DFT results

DFT-r2SCAN gives tetragonal NSc2Ta2 (space group P4/nmm) a density ρ of 9.31 g/cc, a decomposition energy (negative if stable) of 52 meV per atom, a cohesive energy of 6.58 eV per atom and a density of states at the Fermi level of 0.76 per eV per atom.

r2SCAN+U+rVV10 gives rhombohedral Mg2MnO6Sn (space group R3) a density ρ of 5.10 g/cc and a decomposition energy (negative if stable) of 30 meV per atom.

r2SCAN+rVV10 predicts that rhombohedral Be3P4Sb2 (space group R3m) has a density ρ of 3.80 g/cc, a decomposition energy (negative if stable) of 251 meV per atom, a cohesive energy of 3.53 eV per atom and a density of states at the Fermi level of 0.03 per eV per atom.

DFT-r2SCAN predicts that cubic Al3Fe2Si (space group Fd-3m) has a density ρ of 4.76 g/cc, a decomposition energy (negative if stable) of 9 meV per atom, a cohesive energy of 4.39 eV per atom and a density of states at the Fermi level of 0.31 per eV per atom.